Simulation summary

Crystal & Symmetry & Theory & Remark & Energy of mixing ΔE_mix (reference states: Sc2TaNbO8 and Al2TaNbO8, both in space group P2) [meV per atom] \\
\hline
ScAlTaNbO8 & P2 & DFT-PBE & doubtful: it includes the strain energy of another functional's geometry & 19.97 \\